Simulation summary

crystal  space group  case  functional  remark  result
sapphire (alumina)  -  substitutional N impurity at the O site next to a substitutional Y impurity at the Al site, charge 0, spin 1/2, about C1 symmetry, nucleus: O with 4 Al at 1.86 to 1.97 Å, 2.62 Å from the atom with the most spin  DD-PBE0 on HSE06 geometries  -  isotropic ¹⁷O hyperfine coupling a -9.79 MHz; axial ¹⁷O hyperfine coupling b (A∥ = a + 2b) -5.44 MHz; quadrupole coupling eQVzz/h of ¹⁷O 2.45 MHz; net spin on the atom (in its Voronoi cell) 0.029 electrons
3C-SiC:Mg (F-43m, 1.56% of C sites, [Mg] = 7.6×10²⁰ cm⁻³)  -  neutral dopant in a 3m configuration, repeated periodically, cell clamped at the dopant-free r2SCAN lattice, SO coupling ignored  r²SCAN  not checked against measurements; another form is close in energy, and other methods may prefer it  shift of the valence band edge on doping (aligned at the host's cores) -0.069 eV; spectral weight kept by the valence band edge 87 %; share of the valence band edge on Mg 0.1 %; shift of the conduction band edge on doping (aligned at the host's cores) 0.027 eV; spectral weight kept by the conduction band edge 82 %; share of the conduction band edge on Mg 2.2 %
ZrN(100), bare before modification, with each of 1.2 N per nm² replaced by 3 Cl  -  removal of one surface atom as ZrCl(g), cell area 0.84 nm²  rev-vdW-DF2//r²SCAN+rVV10  not checked against measurements; an upper bound  removal energy (at the easiest site found, with any ligands taken from the surface) 8.62 eV
diamond(111), with one H on each top C atom, after adsorbing 2.3 O per nm²  -  removal of one surface atom as CO2(g), 0.88 nm² cell  rev-vdW-DF2//r²SCAN+rVV10  not checked against measurements; an upper bound  removal energy (at the easiest site found, with any ligands taken from the surface) 3.50 eV
wet-etch step in which aqueous H2PO4⁻ breaks the Mo-O bond of the MoO3 cluster model MoO2(OH)-OMoO2OH  -  3 additional explicit waters, etchant concentration 1 mol L⁻¹, via initial coordination of the entering ligand to the metal, not the lowest route located  PBE0-D3(BJ)/SMD//B3LYP-D4  this method missed its lab check; the vibrations don't confirm a saddle; the metal has fewer neighbors than in many solids, so may react far more easily than its film; the metal may hold too few waters; ωB97M-V's barriers on metals are below measured ones; forms with a further bridge, which can be much lower, were left out  Gibbs energy barrier at 25 °C (largest rise from the reactants or any minimum reached first) 28.1 kJ/mol
single Ni adatom at a close-packed step of fcc Co(100)  -  -  transition-state theory on r²SCAN+rVV10 with RPBE's prefactor  this method missed its lab check on barriers; the prefactor is assumed, and may be tenfold off  rate per path of descending the step by exchange (25 °C) 110 s⁻¹; rate per path of descending the step by exchange (100 °C) 14000 s⁻¹; rate per path of descending the step by exchange (250 °C) 3.4e+06 s⁻¹; rate per path of descending the step by exchange (400 °C) 7.2e+07 s⁻¹
HfSiO4  I41/amd  B on Si's site next to La on Hf's site, charge 0  r²SCAN  such values missed their lab check  initial-state O 1s binding-energy shift from the perfect crystal (mean over 2 atoms 3.1 Å from the defect's centre, the lower in value of 2 sorts there) -0.46 eV; initial-state O 1s binding-energy shift from the perfect crystal (one atom 3.1 Å from the defect's centre, the higher in value of 2 sorts there) 0.02 eV; initial-state O 1s binding-energy shift from the perfect crystal (one atom 4.0 Å from the defect's centre) -0.44 eV; initial-state O 1s binding-energy shift from the perfect crystal (one atom 4.2 Å from the defect's centre) -0.32 eV; initial-state O 1s binding-energy shift from the perfect crystal (one atom 4.6 Å from the defect's centre) 0.43 eV; initial-state O 1s binding-energy shift from the perfect crystal (one atom 4.8 Å from the defect's centre) -0.02 eV
reaction SiH3N(CH3)2* → N(CH3)2* + SiH3* on Ni-terminated δ-Ni2Si(100) (axes b < a < c) precovered with 5.7 Cl per nm²  -  A = 1.05 nm²  harmonic transition-state theory on optB88-vdW//rev-vdW-DF2  the same calculation in rev-vdW-DF2 missed its lab check on clean surfaces' barriers; the layer rearranges into a higher form than its reference, and a lower one may exist; may be too fast, as any rise to the separated fragments isn't counted  log10 of the reaction probability per collision from the gas (300 °C, if the layer doesn't block it) 0.0
Al2O3 on (110)-oriented In0.5Ga0.5As  -  As atom (bonded to 2 Ga at 2.44 to 2.47 Å and 1 In at 2.63 Å; 1.6 Å from the defect's centre; 0.6 Å into the In0.5Ga0.5As from the interface) at an As dangling bond (backed by two Ga and one In) with added F (charge -2; 1.7 Å into the In0.5Ga0.5As from the interface) in a stack  r²SCAN ΔSCF on HSE06 geometries  atoms' shifts narrowly missed their lab check; one small model of the interface; the alloy is an ordered stand-in; the passivant doesn't stay bonded at the defect; the defect has rebonded away from its first site  core-level As 3d binding-energy shift (relative to the same atom without the defect) -1.46 eV
V_O with 2 N substituting for 2 adjacent O, near the amorphous Al2O3/amorphous InGaZnO4 interface  -  1.2 Å into the a-Al2O3 from interface 1  HISS  one site in one model; shallow levels aren't counted; includes a wider rearrangement of the stack; a more oxidized form may be more stable  stable charge with the Fermi level at the VBM of amorphous InGaZnO4 5 e
4H-SiC(000-1) surface with every top-layer C capped by one H, after 3.1 H per nm² are exchanged for Br  -  reaction H(surface) + HBr(g) → Br(surface) + H2(g), cell area 0.98 nm²  rev-vdW-DF2//r²SCAN+rVV10  r2SCAN+rVV10 missed its lab check on metals; on the hexagonally stacked one of this polytype's two terraces  mean reaction energy (from zero up to this coverage) 0.42 eV; mean reaction energy (from 1.0 per nm² up to this coverage) 0.43 eV
aqueous conversion of [Ce(C6H4NO2)(H2O)7]²⁺ (capped square antiprismatic, doublet, ligand bound by 1 carboxyl O and 1 ring N) to [Ce(C6H4NO2)(H2O)5]²⁺ (pentagonal bipyramidal, doublet, ligand bound by 1 carboxyl O and 1 ring N)  -  balanced by liquid water; ligand, in any protonation state: picolinate  r²SCAN-D4/SMD//B3LYP-D4 with no outer waters  not checked against measurements; Ce's f orbital was held fixed, which can move it by several kJ/mol  standard Gibbs energy change at 25 °C 9.3 kJ/mol
LaF3(0001)  -  ligand transfer F* + BCl3 → Cl* + BFCl2, which hands Cl to a top La atom (originally bonded to 9 F), cell area 1.33 nm²  RPBE//r²SCAN+rVV10  r2SCAN+rVV10 missed its lab check on barriers; a more strongly bound state lies off this path  overall barrier (largest rise from any state to a later one, desorption included) 0.34 eV
interstitial B at the Si-terminated CoSi2(111)/Ru(0001) coincidence interface  -  one impurity atom per 0.86 nm² at the lowest-energy interstitial site, commensurate at 7:13 surface unit cells, relative rotation 5.2°, Ru slab under 2% and 2% strain  r²SCAN  not checked against measurements; an idealized interface, with no sites tried inside the Ru; it's nearly two separate defects in one place; it has slipped into the other material's first layer  segregation energy from its most stable form, which pushes one Co off its site into an interstice, in bulk CoSi2 (negative if bound) -1.12 eV
β-Ga2O3  C2/m  Mg on Ga's site next to Zn on Ga's site, charge -1, spin 1/2, on the Ga site with 4 O at a mean 1.84 Å and the Ga site with 6 O at a mean 2.00 Å, about C1 symmetry, nucleus: O with 1 Ga at 1.88 Å, 1 Zn at 1.99 Å and 1 Mg at 2.07 Å, with the most spin  r²SCAN on HSE06 geometries  -  quadrupole coupling eQVzz/h of ¹⁷O -9.94 MHz; net spin on the atom (in its Voronoi cell) 0.700 electrons
monoclinic Al7BN8  Cm, #8  substitutional Cr impurity at the B site, alloy with ordered site occupancies  r²SCAN  -  unpaired electrons (charge +3) 0.0; unpaired electrons (charge +2) 1; unpaired electrons (charge +1) 2; unpaired electrons (charge 0) 3; unpaired electrons (charge -1) 4; unpaired electrons (charge -2) 5
glassy GeS2  -  reaction S-S + H2 → S-H + H-S of one molecule with one S-S bond, at one 2.05 Å bond picked for a low transition state and as typical, with the attacked S bonded to 1 S and 1 Ge, and the leaving S to 1 S and 1 Ge at an angle of 100° to the bond, before the molecule comes  r²SCAN+rVV10  a learned potential made the glass  Bader charge of the attacked S -0.31 e; Bader charge of the leaving S -0.32 e
Hf0.5Zr0.5O2/SiO2 (IL)/Si(001)  -  Si atom (bonded to 4 Si at 2.34 to 2.35 Å; 2.7 Å from the defect's centre; 7.1 Å into the Si from the Si/SiO2 interface at the channel's lower face) at interstitial H (charge -1; 7.4 Å into the Si from the Si/SiO2 interface at the channel's lower face) in a stack  PBEsol ΔSCF on HSE06 geometries  atoms' shifts narrowly missed their lab check; one small model of the interface; the frozen core made Si's shifts 12% too large in test molecules  core-level Si 2p binding-energy shift (relative to the same atom without the defect) -0.38 eV; initial-state part of the Si 2p shift (relative to the same atom without the defect) -0.35 eV; final-state (screening) part of the Si 2p shift (relative to the same atom without the defect) -0.03 eV
amorphous In-Ga-Zn oxide (In:Ga:Zn = 1:4:1)  -  O atom (neighbours Ga at 1.92 Å (which has 4 O), In at 2.15 Å (5 O), Ga at 2.18 Å (5 O), In at 2.19 Å (5 O); 2.5 Å from the defect) at an O vacancy (charge +2; the missing O was bonded to 1 In and 2 Ga; nearest metals In at 2.2 Å, Ga at 2.7 Å, Ga at 2.8 Å, In at 3.3 Å and Ga at 3.5 Å), 1 eV broadening, energy scale calibrated to ZnO's measured peak  r²SCAN with a full core hole  such values missed their lab check; a learned potential made the glass  onset of the O K-edge absorption (where the cross-section reaches 0.25 Mb) 531.74 eV; centroid of the O K-edge absorption (over 528 to 548 eV) 538.67 eV; peak energy of the O K-edge absorption (1st of 4 peaks) 533.1 eV; peak energy of the O K-edge absorption (2nd of 4 peaks) 535.4 eV; peak energy of the O K-edge absorption (3rd of 4 peaks) 540.4 eV; peak energy of the O K-edge absorption (4th of 4 peaks) 547.2 eV
argon impurity at the CSL Σ3 (111)[1-10] symmetric tilt boundary in face-centred cubic copper  -  one impurity atom per 0.66 nm²  GGA-PBEsol  only its sign in r2SCAN was checked against measurements  Rice-Wang change in the work of separation per solute atom (negative if embrittling) (solute left where the cleavage finds it) -4.94 eV
gas-phase reaction between WOF4 and HBr yielding the addition product W(OH)BrF4  -  -  transition-state theory with Eckart tunneling on ωB97M-V//ωB97X-D3(BJ)  not checked against measurements; may be far slower at low pressure  log10 of the reaction probability per collision (100 °C, high-pressure limit) -16.0; log10 of the reaction probability per collision (200 °C, high-pressure limit) -13.4; log10 of the reaction probability per collision (300 °C, high-pressure limit) -11.8; log10 of the reaction probability per collision (400 °C, high-pressure limit) -10.5
layered hexagonal (held flat) AlN with Li on 12.5% of the cation sites and P on 12.5% of the cation sites  -  stress-free, one quasi-random Al36Li6P6N48 cell  GGA-PBEsol  not checked against measurements  lattice constant a 3.301 Å; lattice constant c 4.100 Å
CuScP2Se6 (monolayer, CuInP2S6-type)  -  uniform polarization reversal at fixed lattice, starting with the dipole pointing up, s is the path length over all atoms  r²SCAN+rVV10  not checked against measurements  height of the mobile cation above the layer's middle at s = 0.28 Å 0.89 Å; height of the mobile cation above the layer's middle at s = 0.63 Å 0.59 Å; height of the mobile cation above the layer's middle at s = 0.92 Å 0.42 Å; height of the mobile cation above the layer's middle at s = 1.3 Å 0.21 Å; height of the mobile cation above the layer's middle at s = 1.68 Å 0.00 Å
(110) surface of tantalum carrying 0.8 Cl per nm² on the terrace  -  etch step *TaOCl + *Cl → TaOCl2(g) (the Ta is an adatom, and takes Cl from the terrace), cell area 1.23 nm²  r²SCAN+rVV10  not checked against measurements; the open-shell product is less sure  reaction energy (to the separated products) 5.90 eV; desorption energy of the gaseous product 5.29 eV; desorption energy of the gaseous product (from its lowest adsorbed form found) 5.47 eV
a-Al2O3 with Mo(110) top and bottom electrodes  -  Al atom (bonded to 4 O at 1.70 to 1.82 Å; 5.2 Å into the amorphous Al2O3 from the electrode's outer plane) in a stack  LAK ΔSCF on r²SCAN geometries  atoms' shifts narrowly missed their lab check; one small model of the interface; the stack has a lower, rebuilt form; the shift's zero is unsure by a few tenths of an eV; the frozen core made Al's shifts 12% off in test molecules  core-level Al 2p binding-energy shift (relative to the mean line 3 to 5.5 Å from the metal in the amorphous Al2O3) -0.27 eV
the reaction N2O* → NO* + N* on Rh(111) precovered with 2.5 Me-amd per nm²  -  1.57 nm² cell, Me-amd: N,N'-dimethylacetamidinate  RPBE//rev-vdW-DF2  -  reverse activation barrier from the separately adsorbed products 2.06 eV; energy of the transition state relative to the gas-phase reactant 0.56 eV
parallel bilayer GaS sliding from the AbbA BccB to the AbbA CaaC configuration  -  vertical pressure Pz = 1 GPa, site labels in bottom-up order, uppercase anions  optB86b-vdW  not checked against measurements  lattice constant (fixed at the lone layer's) 3.592 Å; change in the electrostatic potential step (vacuum above minus below) 45.0 mV; switchable 2D polarization (half the magnitude of the change in the vertical dipole per area) 0.199 pC/m; peak interlayer shear stress 461 MPa; 2D elastic constant C11 of one layer 86.4 N/m; 2D elastic constant C12 of one layer 20.1 N/m
Hf atom inserted into amorphous Si3N4  -  defect charge 0, ensemble average over cells  r²SCAN  not checked against measurements; a learned potential made the glass; the guest binds to a flaw of the glass in some cells; a lower path may be missing  barrier to migrate 10 Å from its lowest site 5.84 eV
cubic purple plague  Fm-3m, #225  Ar interstitial defect, a further low-energy defect structure, host Al dislodged to an off-lattice position by Ar taking its site, 4 Au and 7 Al around the Ar atom, which lies 0.39 Å from the closest ideal Al site  RPBE on rescaled r²SCAN geometries  not checked against measurements  relative energy (above r2SCAN's most stable site, which has Ar next to 8 Al and 6 Au; without zero-point energy) 0.22 eV
ZnInGaO4  R3m  Pb on In's site, ordered model, charge +1  GGA-PBEsol  -  on-site force constant of Pb (softest direction) 12.5 eV/Å²; on-site force constant of Pb (intermediate direction) 23.4 eV/Å²; on-site force constant of Pb (stiffest direction) 23.4 eV/Å²
a Si vacancy near the interface of HfO2/SiO2 on Si0.5Ge0.5(001) strained to Si  -  7.4 Å into the Si0.5Ge0.5 from interface 1, the upper (001) face of Si0.5Ge0.5 against SiO2, at a site bonded to 4 Si  HSE  one site in one model; the defect moves or rebonds away from this site; its rebonding leaves an atom further out short of a bond  net spin moment (charge state -2) 0.00 μB; shortest distance across the vacancy, Si-Si (charge state -2) 2.34 Å
amorphous multicomponent oxide with In, Ga and Zn cations in a mole ratio of 3:2:1  -  O atom (bonded to 2 In, 1 Ga and 1 Zn; 3.94 Å from the defect) at an O vacancy holding one H (charge +1; as H on metal; the missing O was bonded to 2 In, 1 Ga and 1 Zn; nearest metals Ga at 1.8 Å, Zn at 2.1 Å, In at 2.2 Å, In at 2.5 Å and In at 3.4 Å)  r²SCAN  such values missed their lab check; a learned potential made the glass  quadrupole coupling C_Q of ¹⁷O -3.77 MHz; field-gradient asymmetry η 0.22